Simulation summary

vacancy-ordered double perovskite cesium hexabromostannate(IV) (Fm-3m) | r2SCAN+rVV10 | frequency of the lowest Γ-point optical mode 39 1/cm | maximum phonon frequency ω_max at Γ (with NAC) 229 1/cm | mean wavenumber of the polar vibrational modes 72 1/cm
tetragonal PdBi2 | r²SCAN | r2SCAN resistivity of a square wire of width 8 nm at 300 K 49.1 μΩ cm